Simulation summary

tetragonal O3 Pb1 Ru1 (I4/mcm) | LAK | magnetization M: 0.38 μB/atom